Computed values

## Ba3V1.8Nb0.2O8 (space group R-3m), random alloy
r²SCAN results
mixing energy: 1.6 meV/atom
interaction parameter: 0.115 eV per shared site
density: 5.18 g/cm³
volume above Vegard's law: 0.0 %